{"compound": "non-crystalline In–Ga–Zn oxide with [In]:[Ga]:[Zn] = 2:1:3", "system": "O atom (bonded to 1 In, 1 Ga and 2 Zn; 3.03 Å from the defect) at an O vacancy holding two H (charge +2; as one H on metal and a hydroxyl; the missing O was bonded to 2 In and 2 Zn; nearest metals In at 2.1 Å, In at 2.2 Å, Zn at 2.6 Å, Zn at 3.1 Å and Zn at 3.2 Å)", "method": "r²SCAN", "remark": "not checked against measurements; a learned potential made the glass; without the cell's charged background, about 0.2 eV higher per unit of positive charge; with the core hole its sign may differ", "O 1s binding energy shift without final-state effects, relative to the O average in the defect-free film [eV]": 1.17, "O 1s binding energy shift in the initial-state approximation, relative to the same atom without the defect [eV]": 0.39}
{"compound": "amorphous In-Ga-O with In:Ga = 2:1", "system": "O atom (bonded to 3 In and 1 Ga; to 2 In and 1 Ga without the defect; 2.82 Å from the defect) at an O vacancy holding one H (charge +1; as H on metal; the missing O was bonded to 2 In and 2 Ga; nearest metals In at 1.9 Å, Ga at 2.0 Å, In at 2.1 Å, Ga at 2.9 Å and Ga at 3.6 Å)", "method": "r²SCAN", "remark": "not checked against measurements; a learned potential made the glass; includes a lasting rearrangement of the glass; without the cell's charged background, about 0.2 eV higher per unit of positive charge; with the core hole its sign may differ", "O 1s binding energy shift without final-state effects, relative to the O average in the defect-free film [eV]": -0.12, "O 1s binding energy shift in the initial-state approximation, relative to the same atom without the defect [eV]": 0.07}